Simulation summary

We ran PBEsol ΔSCF on r²SCAN+rVV10 geometries on an N atom (in H6NSi3; bonded to 3 Si) of reacted trisilylamine (split into H6NSi3 (on N and Si) and 3 × H (on Si)) on bare β-Si3N4(0001) (coverage 0.67 per nm²) (remark: its lab check passed, but had no case like this; the surface is metastable, as it has a lower form; other products may be lower) and found that its N 1s binding energy (referenced to the vacuum level of the adsorbate-free surface, calibrated to one measured line) is 404.17 eV and its N 1s relative binding energy (substrate line set to zero) is 1.36 eV.